DFT results

GaIn₄P₄Sb (space group Imm2), at 1.5 GPa
functional: PET-MAD-S 1.6 (machine-learned potential)
lowest zone-center optical phonon frequency (negative if imaginary): 35.79 cm^-1

SnZn₂La₃ (space group P4/mmm)
functional: SevenNet-l3i5 (machine-learned potential)
lowest zone-center optical phonon frequency (negative if imaginary): 44.07 cm^-1

Cs₆H₄IBr (space group C2/m)
functional: r2SCAN
lowest zone-center optical phonon frequency (negative if imaginary): 25.13 cm^-1
mean electronic dielectric constant ε∞: 2.755
mean long-wavelength refractive index: 1.660

Lu₄Se₃S₃ (space group Pmc2₁)
functional: PET-OMat-S (machine-learned potential)
lowest zone-center optical phonon frequency (negative if imaginary): 34.54 cm^-1